Simulation summary

We ran MACE-MPA-0 (machine-learned potential) on Al1 As1 Ga4 P4 (Imm2, #44) (+0.8% biaxial strain parallel to (010)) and found that its mean atomic volume is 22 Å³/atom.